formula  symmetry  functional  result
Pb2BiNbO6  C2/m  MACE-MPA-0 (machine-learned potential)  cell volume per atom 15.6 Å³ per atom
AuNiSb<sub>2</sub>  P-3m1  r2SCAN+rVV10  electronic DOS in a window of about ±0.2 eV centered on the Fermi energy 0.394 states/eV per atom; mean carrier speed at the Fermi energy 7.407 10⁵ m/s; polarization-averaged intraband plasma energy 6.143 eV; unscreened plasma energy in the basal plane 6.553 eV; intraband plasma frequency ω<sub>p</sub> (E ∥ c) 5.228 eV; directionally averaged resistivity–mean free path product 11.87 10⁻¹⁶ Ω m²
Pt<sub>6</sub>CuSb  Fm-3m  LDA  cell volume per atom 15.0 Å³ per atom
Zr<sub>4</sub>CuGaC<sub>2</sub>  P-6m2  PBEsol  lowest Γ-point phonon frequency excluding acoustic modes (imaginary reported as negative) 48.92 1/cm
K<sub>2</sub>RhO<sub>2</sub>F  P-3m1  r2SCAN50  calculated E<sub>gap</sub> 7.09 eV
InGaTe<sub>3</sub>  Cmc2<sub>1</sub>  r2SCAN+D3(BJ)  maximum first-shell Te–neighbour separation r<sub>max</sub> 3.026 Å
ZrSiC<sub>2</sub>  R3m  TM  calculated E<sub>gap</sub> 0.75 eV
Hg4SSe2Te  R3m  PBEsol  cell volume per atom 29.3 Å³ per atom